{"formula": "pristine cobalt (0001) substrate", "case": "surface Co atom (bonded to 9 Co, and to Mo of the adsorbate; 0.2 Å below the adsorbate-free surface's top heavy atom) beside the adsorbed product of the step MoOCl4 → MoOCl3* + Cl*, surface coverage 1.19 nm⁻²", "xc": "r²SCAN+rVV10", "remark": "the product may have lower forms", "length of the shortest cobalt–cobalt bond [Å]": 2.28, "largest bonded Co–Co distance [Å]": 2.57, "surface–adsorbate Co–Mo bond length [Å]": 2.23}